Formula	Case	Functional	Remark	Result
bare Ru(0001)	reaction [C4H9S]* + HfI4 → I* + [C4H9S]HfI3 at a full inhibitor layer of butanethiol (bound by BuSH → C4H9S* + ½ H2; 5.7 per nm²), less one molecule per cell,, 1.57 nm² cell	optB88-vdW//r2SCAN+rVV10	not checked against measurements; a lower path may exist; from a constrained structure, not a true saddle; the top may be a constrained point on the way into the layer	energy of the transition state with respect to the separated reactants 1.06 eV
Al2O3 glass	reaction Al-O + NH3 → Al-NH2 + H-O of one molecule with one Al-O bond, at one 1.91 Å bond picked as typical, with the attacked Al bonded to 5 O, and the leaving O to 4 Al at angles of 91°, 92° and 156° to the bond	PBE0-D3(BJ) on r2SCAN+rVV10 geometries	barely checked against measurements; a learned potential made the glass; other bonds change too; probably about 0.2 eV too low, to judge by coupled cluster on molecules; the search is unsure in glasses with a metal; the attacked bond doesn't fully break	ETS (vs. free gas + empty glass) 2.21 eV
bare (110) face of tungsten	reaction HfCp(NMe2)3 → C11H22HfN3* + H* (by C-H scission; HfCp(NMe2)3 = (cyclopentadienyl)tris(dimethylamido)hafnium) at a full inhibitor layer of trimethoxy(propyl)silane (bound by Si(nPr)(OMe)3 → SiC5H13O2* + CH2O* + ½ H2; 2.0 per nm²), 1.48 nm² cell	optB88-vdW//r2SCAN+rVV10	not checked against measurements; the inhibitors move aside, over an unknown barrier	energy of the transition state with respect to the separated reactants 0.65 eV; transition-state energy relative to the adsorbed state 1.81 eV; change in transition-state energy due to the inhibitor (inhibited − uninhibited, most favorable site on each) 3.17 eV
amorphous SiO2 surface with an OH density of 4.1 nm⁻²	reaction O-H* + HfCl4 → O-HfCl3* + HCl at a full inhibitor layer of 1,2,4-triazole (bound by triazole + OH* → C2H2N3* + H2O; 3.4 per nm²), 1.45 nm² cell	optB88-vdW//r2SCAN+rVV10	not checked against measurements; one patch of a glass that a learned potential made; the slab has a lower form	energy of the transition state with respect to the separated reactants 0.84 eV; transition-state energy relative to the adsorbed state 2.38 eV; change in transition-state energy due to the inhibitor (inhibited − uninhibited, most favorable site on each) 1.53 eV; E(adsorbed products) − E(separated reactants) 0.39 eV; reaction energy from the separated reactants to the separated products 0.36 eV
a-Si3N4 slab terminated by NH2 (4.3 nm⁻²) and NH (4.3 nm⁻²)	reaction N-H* + Hf(NEtMe)4 → N-Hf(NEtMe)3* + HNEtMe (Hf(NEtMe)4 = tetrakis(ethylmethylamido)hafnium) at a full inhibitor layer of acetylacetone (enol) (bound by Hacac + NH2* → C5H7O2* + NH3; 3.4 per nm²), 1.16 nm² cell	r2SCAN+rVV10	not checked against measurements; from a constrained structure, not a true saddle; its edge-sharing tetrahedra may be unusually reactive; one patch of a glass that a learned potential made; the slab has a lower form	energy of the transition state with respect to the separated reactants 6.74 eV; transition-state energy relative to the adsorbed state 7.64 eV; change in transition-state energy due to the inhibitor (inhibited − uninhibited, most favorable site on each) 7.51 eV
amorphous HfO2 surface with an OH density of 6.7 nm⁻²	reaction O-[C3H9Si]* + HfCp2Me2 → O-Hf(C5H5)2Me* + [C3H9Si]Me (HfCp2Me2 = bis(cyclopentadienyl)dimethylhafnium) at a full inhibitor layer of (dimethylamino)trimethylsilane (bound by SiMe3(NMe2) + H* → SiC3H9* + C2H7N; 2.5 per nm²), less one molecule per cell,, 1.19 nm² cell	rev-vdW-DF2//r2SCAN+rVV10	not checked against measurements; a higher saddle may lie on the way; an unconfirmed saddle; one patch of a glass that a learned potential made	energy of the transition state with respect to the separated reactants 2.45 eV; transition-state energy relative to the adsorbed state 3.32 eV
bare (111) face of copper	reaction RuCp2 → C10H9Ru* + H* (by C-H scission; RuCp2 = bis(cyclopentadienyl)ruthenium) at a full inhibitor layer of acetylacetone (enol) (bound by Hacac → C5H7O2* + ½ H2; 2.7 per nm²), less one molecule per cell,, 1.48 nm² cell	rev-vdW-DF2//r2SCAN+rVV10	not checked against measurements; the inhibitors move aside, over an unknown barrier	energy of the transition state with respect to the separated reactants 0.64 eV; transition-state energy relative to the adsorbed state 1.48 eV; change in transition-state energy due to the inhibitor (inhibited − uninhibited, most favorable site on each) 0.17 eV; E(adsorbed products) − E(separated reactants) -0.20 eV